reaction Ru(cymene)(chd)* → Ru(chd)* + cymene* on Ru(10-15) precovered with 11.8 H per nm², 1.69 nm² cell, chd: 1,3-cyclohexadiene, cymene: p-cymene by harmonic transition-state theory on r2SCAN+rVV10//rev-vdW-DF2 (remark: the same calculation in rev-vdW-DF2 missed its lab check on clean surfaces' barriers; the barrier may be far too high, as the path may not begin at the reactant's lowest pose; the barrier may be far too high, as the top wasn't joined to the reactant; no saddle, as the path falls straight to the products; may be too fast, as any rise to the separated fragments isn't counted) → log10(reaction probability per collision from the gas) at 300 °C, site blocking by the layer ignored 0.0
α-cristobalite SiO2(101) with 4.9 Q3 silanols (single Si-OH) per nm², reaction O-AlMeCl* + O3 → O-AlCl(CH2-OOOH)* (oxidant's insertion; following O-H* + AlMe2Cl → O-AlMeCl* + CH4; the grafted Al is bonded to one O and one OH of the surface), slab model with a 1.63 nm² lateral cell by transition-state theory on HSE06-D3(BJ)//r2SCAN+rVV10 (remark: not checked against measurements; one determinant describes ozone poorly; the saddle may be that of another motion) → log10(rate/s⁻¹) per free site from the gas at 1 Torr, 100 °C -2.1, log10(rate/s⁻¹) per free site from the gas at 1 Torr, 200 °C -1.2, log10(rate/s⁻¹) per free site from the gas at 1 Torr, 300 °C -0.6, log10(rate/s⁻¹) per free site from the gas at 1 Torr, 400 °C -0.1, log10(k/s⁻¹) from the adsorbed state at 100 °C 5.1, log10(k/s⁻¹) from the adsorbed state at 200 °C 6.6
one Nb atom on free-standing monolayer 1T-HfS2 with two S vacancies, one in each face and as close as they can be, where it lands by r2SCAN+rVV10 → QTAIM charge of Nb 0.16 e, d_min(Nb–S) 2.42 Å, d_min(Nb–Hf) 2.79 Å
H-decorated V_O near the interface of HfO2/SiO2/Si(001), model 2, in amorphous SiO2, 0.8 Å from interface 1, where the upper (001) face of Si meets SiO2 by DFT-r2SCAN (remark: one site in one model; the passivant doesn't stay bonded at the defect; its depth differs with its charge; not checked against measurements) → energy of passivation with H2 molecules as the source or sink of atoms (EF midway between the Si VBM and CBM, negative if exothermic) 1.06 eV
SiH3 adsorbed on Ni-terminated δ-Ni2Si(100) (axes b < a < c) precovered with 7.6 CH3 per nm², slab area 1.05 × 10⁻¹⁴ cm² per cell by optB88-vdW//rev-vdW-DF2 (remark: the same calculation in rev-vdW-DF2 missed its lab check on clean surfaces; the search may have missed a lower arrangement of the layer) → formation energy relative to SiH4(g) and H2(g) -0.10 eV, adsorption energy relative to that on the clean surface (positive = destabilized) 1.54 eV
sphalerite-type ZnO with Mn occupying 25% of the cation sublattice, zero stress, one Zn36Mn12O48 special quasirandom structure (SQS) by HSE06 on r2SCAN+rVV10 geometries (remark: not checked against measurements; an electronic state is unsure; a structure has almost no gap, so the k-mesh may be too coarse) → ΔE vs. wurtzite (B4) 23.9 meV per formula unit
amorphous gallium-zinc oxide (5:1 Ga:Zn), O atom (bonded to 2 Ga and 1 Zn; 2.49 Å from the defect) at interstitial H (charge -1; as a hydroxyl; nearest metals Ga at 2.3 Å, Zn at 2.4 Å, Ga at 2.6 Å, Ga at 3.1 Å and Zn at 3.2 Å) by DFT-r2SCAN (remark: such values missed their lab check; a learned potential made the glass; metals trap two of the electrons) → ¹⁷O QCC (C_Q) -2.29 MHz, electric-field-gradient (EFG) asymmetry η 0.83
p(2×2)-reconstructed clean Si(100) with buckled dimers, one impact of a neutral 5 eV Cl atom, perpendicular impact, aimed 1.79 Å laterally from a surface Si atom at the very top and 0.84 Å from a deeper Si atom 1.4 Å beneath the top, 0 K slab by RPBE on r2SCAN geometries (remark: not checked against measurements; one trajectory, not a mean) → ΔE_lasting = E(relaxed slab with Cl) + E(whatever left it, at rest) − E(untouched slab) − E(free Cl) -2.78 eV
CH3CH(CH3)CH3* on Al-terminated NiAl(100) by RPBE//rev-vdW-DF2 (remark: the same calculation in rev-vdW-DF2 missed its lab check) → adsorption energy (negative values indicate binding) 0.17 eV, formation energy relative to CH4(g) and H2(g) 2.54 eV
(Mg, Si)-codoped w-Al0.67Sc0.33N with Mg on 2.08% and Si on 2.08% of cation sites, zero pressure, single Al30Sc16SiMgN48 SQS realization, uniform (no nucleation or domain walls) switching through the layered hexagonal structure by r2SCAN+rVV10 → mean anion shift relative to the cation sublattice 1.055 Å, effective charge per anion over the polarization reversal path -3.02 e
Mg at the Σ9 (114)[1-10] symmetric tilt grain boundary in fcc Cu, one solute atom per 1.08 nm² by DFT-PBEsol (remark: only its sign in r2SCAN was checked against measurements) → effect of solute on work of separation, per solute atom, Rice-Wang (positive = cohesion-enhancing, negative = embrittling), without solute rearrangement to other surface sites -0.15 eV
HCl adsorbed on the mixed aluminum/iridium-terminated (110) face of IrAl already covered with 7.8 chlorine atoms per square nanometer, slab area 1.02 × 10⁻¹⁴ cm² per cell by optB88-vdW//rev-vdW-DF2 (remark: the same calculation in rev-vdW-DF2 missed its lab check on clean surfaces) → adsorption energy (negative values indicate binding) -0.20 eV, adsorption energy relative to that on the clean surface (positive = destabilized) 0.10 eV
3C-silicon carbide in F-43m, no. 216, B-B pair (B_C–B_C), 3C polytype, charge -1, spin 1/2, about C2v symmetry, nucleus: B with 4 Si at 1.92 to 1.97 Å, part of the defect and with the most spin, mean of 2 alike by r2SCAN on HSE06 geometries (remark: in a test radical the isotropic part was over 25% off the all-electron value) → isotropic component of the boron-11 hyperfine interaction 37.1 MHz, b(¹¹B) (A∥ = a + 2b) 17.2 MHz
amorphous gallium-zinc oxide (1:1 Ga:Zn), Ga atom (bonded to 4 O; 3.64 Å from the defect) at an O vacancy (charge 0; the missing O was bonded to 4 Zn; nearest metals Zn at 1.8 Å, Zn at 1.8 Å, Zn at 1.9 Å, Zn at 3.0 Å and Ga at 3.3 Å) by LAK on r2SCAN geometries (remark: such values missed their lab check; a learned potential made the glass) → nuclear quadrupole coupling constant C_Q of ⁷¹Ga 17.6 MHz
ferroelectric orthorhombic (Pca2_1) Hf0.5Zr0.5O2(111) sandwiched between short-circuited Pt(111) electrodes, 6 cation planes thick, ordered alloy, fcc Pt strained to fit the film, abrupt single-domain model, polarization counted from cubic fluorite, with Y in place of all the outermost cations and 1/2 O removed for each outermost cation at its top interface, at the bottom electrode by r2SCAN+rVV10 (remark: this method missed its lab check; an electrode reconstructed; includes any change in the interface's bonding) → change in electron barrier height on polarisation reversal (pointing away from the electrode minus towards it) -0.06 eV, effective screening length λ_eff -0.010 Å
gaseous Al(EtCp)Me2, name: (ethylcyclopentadienyl)dimethylaluminium by binary-encounter-Bethe (BEB) theory on G0W0 levels//ωB97X-D3(BJ) (remark: not checked against measurements) → ⟨σ_ion v⟩ for Maxwellian electrons at kT_e = 2 eV 9.7e-16 m³/s, ⟨σ_ion v⟩ for Maxwellian electrons at kT_e = 3 eV 6.9e-15 m³/s, ⟨σ_ion v⟩ for Maxwellian electrons at kT_e = 5 eV 4.1e-14 m³/s, ⟨σ_ion v⟩ for Maxwellian electrons at kT_e = 10 eV 2e-13 m³/s
boron nitride in F-43m, no. 216, Fe on the B site (Fe_B), q = -2, S = 3/2, without phonon–carrier scattering, n_def = 1×10²⁰ cm⁻³ by HSE06 (partly with r2SCAN force constants) + T-matrix and Boltzmann transport (remark: the same calculation in r2SCAN missed its lab check on dopants that give free carriers; the defect's scattering is probably a little low; leaves out scattering by the defect's spin or reorientation; from a small supercell, whose images affect the defect strongly) → mean inverse phonon lifetime at 3 THz from defect-induced force-constant changes alone 0.16 ns⁻¹, mean inverse phonon lifetime at 4 THz from defect-induced force-constant changes alone 0.52 ns⁻¹, mean inverse phonon lifetime at 6 THz from defect-induced force-constant changes alone 3.1 ns⁻¹, mean inverse phonon lifetime at 8 THz from defect-induced force-constant changes alone 14 ns⁻¹, mean inverse phonon lifetime at 12 THz from defect-induced force-constant changes alone 240 ns⁻¹, mean inverse phonon lifetime at 16 THz from defect-induced force-constant changes alone 170 ns⁻¹
SiH adsorbed on Si/Ti-terminated Ti5Si3(0001) by rev-vdW-DF2 (remark: this method missed its lab check; the program warned about an electronic state) → formation energy relative to SiH4(g) and H2(g) -0.92 eV
a free-standing (112) film of 8 cation layers cut from tetragonal (P42/nmc) HfO2, indexed on a 3.6 × 3.6 × 5.2 Å cell, with 1 NH3 taken up on each face per 36 Å² cell by r2SCAN+rVV10 (remark: not checked against measurements; it may have no barrier to the lower form; sensitive to the arrangement of H; only metastable) → average bond distance in metal layer 7 counting from the face with the higher vacuum energy 2.104 Å, average bond distance in metal layer 8 counting from the face with the higher vacuum energy 2.085 Å
the gas-phase protolysis WF6 + PH3 → W(PH2)F5 + HF by transition-state theory with Eckart tunneling on r2SCAN-D4//ωB97X-D3(BJ) (remark: the same calculation in ωB97M-V missed its lab check on rates) → common logarithm of the high-pressure limiting rate coefficient in cm³ molecule⁻¹ s⁻¹ at 100 °C -35.0, common logarithm of the high-pressure limiting rate coefficient in cm³ molecule⁻¹ s⁻¹ at 200 °C -30.4, common logarithm of the high-pressure limiting rate coefficient in cm³ molecule⁻¹ s⁻¹ at 300 °C -27.3, common logarithm of the high-pressure limiting rate coefficient in cm³ molecule⁻¹ s⁻¹ at 400 °C -25.1
decomposition of SiH3CH3* to SiH2CH3* + H* over silicon-terminated Mo3Si(110) with preadsorbed fluorine (17.7 atoms/nm²), slab area 1.35 × 10⁻¹⁴ cm² per cell by harmonic transition-state theory on r2SCAN+rVV10//rev-vdW-DF2 (remark: the same calculation in rev-vdW-DF2 missed its lab check on clean surfaces' barriers; the surface itself rearranges; the layer rearranges into a higher form than its reference, and a lower one may exist; an adsorbed state may be short-lived) → log10 of the site-normalized backward rate constant in s⁻¹ at unit coverages, 300 °C 0.8
substitutional N on the O site near the a-SiO2/a-InGaZnO4 interface, model 2, in the amorphous InGaZnO4, 1.5 Å away from interface 1 by TASK (remark: one site in one model; a metastable level in HSE06; the glass itself may hold the carrier; a nearby site is lower; a lower state of another sort isn't counted; includes a wider rearrangement of the stack; an unsure charge correction; the same calculation in HSE06 missed its lab check) → +3/+2 CTL referenced to the VBM of amorphous InGaZnO4 0.61 eV
reaction of Zr(N(CH3)2)4 with BH3 in the gas phase to give ZrH(N(CH3)2)3 and BH2N(CH3)2 by ωB97M-V//ωB97X-D3(BJ) (remark: not checked against measurements; a lower saddle may exist) → H(TS) − ΣH(isolated starting reactants) at 298 K for step 2 of 2 on the singlet path -86.5 kJ mol⁻¹
fluorinated monoclinic HfO2(-111), with 18.3 F per nm², top Hf atom (originally bonded to 6 F; already out on the surface, 6.3 Å from its lattice site) carrying 3 Br (the surface has 3 F fewer), in a rebuilt form of the surface, 1.31 nm² cell by r2SCAN+rVV10 (remark: the surface has many rebuilt forms, and lower ones may exist; the surface is metastable, as it has a lower form) → QTAIM charge of the Hf atom 2.49 e, summed ligand Bader charge -1.69 e, outward shift of the Hf atom 0.01 Å, shortest Hf–surface bond length 2.17 Å, CN of Hf to the surface (remaining bonds, excluding ligands) 3
decomposition of SiH2Cl2* to SiHCl2* + H* over silicon-terminated TaSi2(10-12) with preadsorbed tantalum (17.7 atoms/nm²), slab area 1.53 × 10⁻¹⁴ cm² per cell by harmonic transition-state theory on r2SCAN+rVV10//rev-vdW-DF2 (remark: the same calculation in rev-vdW-DF2 missed its lab check on clean surfaces' barriers; the layer has a lower arrangement that the search missed; the barrier may be far too high, as the path may not begin at the reactant's lowest pose; the saddle is mainly another motion than the bond's breaking; further bonds break past the saddle) → log10 of the reactive sticking coefficient at 300 °C 0.0
(001)-oriented polar orthorhombic ZrO2 (space group Pca2_1) between short-circuited tantalum-terminated TaN(111) electrodes, single-domain slab with 8 cation planes, rock-salt-structured TaN strained to match it, abrupt contacts, P = 0 for cubic fluorite by RPBE on r2SCAN+rVV10 geometries (remark: not checked against measurements; an electrode reconstructed) → Ez in the film (+z along the out-of-plane polarization) 4.1 MV/cm
hexagonal lanthanum oxide in P-3m1, no. 164, vacancy-Y pair (V_O–Y_La), charge +1, spin 1/2, on the O site with 6 La at a mean 2.73 Å, about Cs symmetry, nucleus: La with 7 O at 2.35 to 2.74 Å, 7.33 Å from the atom with the most spin by r2SCAN on HSE06 geometries (remark: the isotropic part lacks core polarization) → A_iso(¹³⁹La) 11.3 MHz, anisotropic ¹³⁹La hyperfine coupling constant b (A∥ = a + 2b) 0.20 MHz
amorphous gallium-zinc oxide (2:1 Ga:Zn), Zn atom (bonded to 4 O; 3.13 Å from the defect) at interstitial H (charge -1; as a hydroxyl; nearest metals Ga at 2.4 Å, Ga at 2.6 Å, Ga at 2.9 Å, Zn at 3.0 Å and Ga at 3.1 Å) by LAK on r2SCAN geometries (remark: such values missed their lab check; a learned potential made the glass; metals trap two of the electrons) → zinc-67 quadrupolar coupling C_Q 36.2 MHz
polar orthorhombic (Pca21) HfO2 with Ce on 12.5% of the cation sites, polar-phase (001) in-plane lattice, ε∥ = 0%, this phase in its lowest-energy epitaxial orientation, single quasirandom Hf28Ce4O64 supercell by r2SCAN+rVV10 → ECN(Ce) 6.7, average bond length lav of Ce 2.268 Å, ECN(Hf) 6.8, average bond length lav of Hf 2.136 Å, ECN(O) 3.4, average bond length lav of O 2.146 Å
bare (010) face of beta-Ga2O3, C atom (in C4H12NSi; bonded to 3 H and Si; one of 2 alike) of reacted SiMe2(NMe2)2 (split into C4H12NSi (on Ga and O) and C2H6N (on Ga)), adsorption density 0.73 nm⁻² by r2SCAN+rVV10 (remark: the surface is metastable, as it has a lower form; other products may be lower) → d(C–H) 1.09 Å, d(C–Si) 1.87 Å, vertical offset Δz from the highest non-H atom of the pre-adsorption surface 2.8 Å
H-decorated V_O near the interface between the (100) face of orthorhombic Hf0.5Zr0.5O2 and amorphous SiO2, 5.9 Å from interface 1, on the orthorhombic Hf0.5Zr0.5O2 side by DFT-HSE06 (remark: one site in one model; not checked against measurements) → binding energy with respect to atomic H (positive = exothermic binding), q = +1 → +1 3.66 eV, binding energy with respect to atomic H (positive = exothermic binding), q = 0 → 0 2.85 eV, binding energy with respect to atomic H (positive = exothermic binding), q = -1 → -1 3.06 eV, binding energy (positive if bound) relative to a free H atom (Fermi level at mid-gap of orthorhombic Hf0.5Zr0.5O2) 2.81 eV, binding energy (positive if bound) relative to a free H atom (Fermi level at the CBM of orthorhombic Hf0.5Zr0.5O2) 2.63 eV
rock salt AlN with Mg on 37.5% of the cation sites and W on 12.5% of the cation sites, stress-free, one quasi-random Al24Mg18W6N48 cell by r2SCAN+rVV10 (remark: the same calculation in HSE06 missed its lab check) → calculated VBM–CBM gap (counting any defect levels) 1.08 eV